First-principles data

r²SCAN+SOC gives a Na-on-Eu substitution (Na$_{Eu}$) in tetragonal europium hydride bromide (space group P4/nmm) (Na doping level: 25%) a total spin magnetic moment of the cell of 19.94 μ_B, a largest local spin magnetic moment μ$_{spin}$ of 6.359 μ_B and a largest single-atom μ$_{orb}$ (magnitude) of 0.547 μ_B.
DFT (r2SCAN) predicts that a S-on-Cl substitution (S$_{Cl}$) in orthorhombic UPO$_{4}$Cl (space group Cmcm) (on 1 of 4 sublattice sites) has a total spin magnetic moment of the cell of 7 μ_B and a largest local spin magnetic moment μ$_{spin}$ of 1.963 μ_B.
DFT (PBEsol) gives N substituting for O (next to 2 Al, 1 Fe and 1 Mg) in MgFeAlO4 (space group Imma) (1 in 16) a total spin magnetic moment of the cell of 1.001 μ_B and a largest local spin magnetic moment μ$_{spin}$ of 3.918 μ_B.
DFT (PBEsol) predicts that Ba substituting for Cs in Cs2Sb2Al2O7 (space group P-3m1) (1 in 6) (remark: doubtful: the moment doesn't fit the electron count, so bands are partly filled on this k-mesh) has a total spin magnetic moment of the cell of 0.554 μ_B and a largest local spin magnetic moment μ$_{spin}$ of 0.009 μ_B.
DFT (LDA) gives a neutral vacancy on the Ti sublattice (V$_{Ti}$) (site 1 of 2) in rhombohedral sodium lanthanum titanate (space group R3) (40-atom host supercell) a total spin magnetic moment of the cell of 3.993 μ_B and a largest local spin magnetic moment μ$_{spin}$ of 0.616 μ_B.
mBJ gives V substituting for Zn in rock-salt ZnO (space group Fm-3m) (6.25% V) a total spin magnetic moment of the cell of 3 μ_B and a largest local spin magnetic moment μ$_{spin}$ of 2.699 μ_B.
rVV10 gives a neutral vacancy on the Se sublattice (V$_{Se}$) (site 2 of 2) in trigonal MoSeTe (space group P$\bar{3}$m1) (36-atom host supercell) (remark: doubtful) a total spin magnetic moment of the cell of 0.114 μ_B and a largest local spin magnetic moment μ$_{spin}$ of 0.029 μ_B.
r²SCAN+D3(BJ)-ATM gives an Ag-on-Hg substitution (Ag$_{Hg}$) (site 2 of 3) in monoclinic ordered Hg$_{0.6}$Zn$_{0.4}$Se (space group Cm) (on 1 of 9 sublattice sites) (remark: doubtful: the moment doesn't fit the electron count, so bands are partly filled on this k-mesh) a total spin magnetic moment of the cell of 0.556 μ_B and a largest local spin magnetic moment μ$_{spin}$ of 0.073 μ_B.
DFT (PBEsol) predicts that an Er-on-La substitution (Er$_{La}$) in A-lanthanum(III) oxide (on 1 of 18 sublattice sites) has a total spin magnetic moment of the cell of 3 μ_B and a largest local spin magnetic moment μ$_{spin}$ of 2.865 μ_B.
PBEsol+U predicts that Ni on the Mn site in A-site-ordered perovskite YMn3Al4O12 (substituted fraction x = 1/6) (remark: not the ground state) has a total spin magnetic moment of the cell of 21 μ_B and a largest local spin magnetic moment μ$_{spin}$ of 3.933 μ_B.
SOGGA predicts that a neutral Nb interstitial in AsNbO4 (space group P-1) (36-atom cell) has a total spin magnetic moment of the cell of 1 μ_B and a largest local spin magnetic moment μ$_{spin}$ of 0.617 μ_B.
DFT (PBEsol) predicts that an Ag-on-Pd substitution (Ag$_{Pd}$) in cubic Sc$_{2}$Pd (space group Fd$\bar{3}$m) (on 1 of 8 sublattice sites) (remark: doubtful: the moment doesn't fit the electron count, so bands are partly filled on this k-mesh) has a total spin magnetic moment of the cell of 0.757 μ_B and a largest local spin magnetic moment μ$_{spin}$ of 0.044 μ_B.
r²SCAN+rVV10 predicts that an Au-on-Ni substitution (Au$_{Ni}$) in wolframite-type nickel(II) molybdate (space group P2/c) (on 1 of 4 sublattice sites) (remark: not the ground state) has a total spin magnetic moment of the cell of 6.942 μ_B and a largest local spin magnetic moment μ$_{spin}$ of 1.658 μ_B.
AM05 predicts that a Mn-on-Ag substitution (Mn$_{Ag}$) in trigonal ordered Rb$_{0.5}$K$_{0.5}$AgTe (space group P$\bar{3}$m1) (on 1 of 8 sublattice sites) (remark: doubtful: the moment doesn't fit the electron count, so bands are partly filled on this k-mesh) has a total spin magnetic moment of the cell of 4.272 μ_B and a largest local spin magnetic moment μ$_{spin}$ of 3.970 μ_B.
HISS gives a Nb-on-Si substitution (Nb$_{Si}$) in monoclinic indium pyrosilicate (space group C2/m) (Nb doping level: 25%) a total spin magnetic moment of the cell of 1 μ_B.
DFT (r2SCAN) gives a neutral Mo-on-Se antisite (site 1 of 2) in Mo2SSe2Te (space group P-6m2) (36-atom cell) (remark: doubtful: the moment doesn't fit the electron count, so bands are partly filled on this k-mesh) a total spin magnetic moment of the cell of 1.375 μ_B and a largest local spin magnetic moment μ$_{spin}$ of 1.046 μ_B.
WC gives triclinic caesium tetraiodoferrate(III) (space group P1) a total spin magnetic moment of the cell of 20 μ_B and a largest local spin magnetic moment μ$_{spin}$ of 3.668 μ_B.
DFT (PBEsol) predicts that an O-on-F substitution (O$_{F}$) in trigonal AgTlGeF$_{6}$ (space group P312) (O doping level: 16.7%) has a total spin magnetic moment of the cell of 1 μ_B and a largest local spin magnetic moment μ$_{spin}$ of 0.391 μ_B.
DFT (r2SCAN) predicts that a neutral vacancy on the N sublattice (V$_{N}$) (next to 1 Cr, 4 Nb and 1 Ti) in tetragonal Cr$_{2}$Ti$_{2}$NbN$_{5}$ (space group I4mm) (50-atom host supercell) (remark: not the ground state; doubtful) has a total spin magnetic moment of the cell of 26.4 μ_B.
r²SCAN+D3(BJ) predicts that a Ba-on-La substitution (Ba$_{La}$) (site 2 of 2) in triclinic La$_{2}$W$_{2}$O$_{9}$ (on 1 of 4 sublattice sites) has a total spin magnetic moment of the cell of 1 μ_B and a largest local spin magnetic moment μ$_{spin}$ of 0.528 μ_B.
hybrid DFT (HSE06) gives a Fe-on-Mn substitution (Fe$_{Mn}$) (5-fold site) in tetragonal trimanganese dinitride (space group P4/mmm) (on 1 of 24 sublattice sites) a total spin magnetic moment of the cell of 0.987 μ_B and a largest local spin magnetic moment μ$_{spin}$ of 3.881 μ_B.
DFT (r2SCAN) gives a Sc-on-Sr substitution (Sc$_{Sr}$) in monoclinic strontium tungsten oxide (space group C2/c) (on 1 of 4 sublattice sites) a total spin magnetic moment of the cell of 1 μ_B.
DFT (r2SCAN) predicts that a neutral Cr self-interstitial (Cr$_{i}$) in rhombohedral BiCrF$_{6}$ (space group R$\bar{3}$) (32-atom host supercell) has a total spin magnetic moment of the cell of 18 μ_B and a largest local spin magnetic moment μ$_{spin}$ of 3.294 μ_B.
DFT (r2SCAN) predicts that an Au-on-Hg substitution (Au$_{Hg}$) in trigonal Mg$_{3}$Cd$_{2}$HgS$_{6}$ (space group P3m1) (on 1 of 4 sublattice sites) (remark: doubtful: the moment doesn't fit the electron count, so bands are partly filled on this k-mesh) has a total spin magnetic moment of the cell of 0.556 μ_B and a largest local spin magnetic moment μ$_{spin}$ of 0.144 μ_B.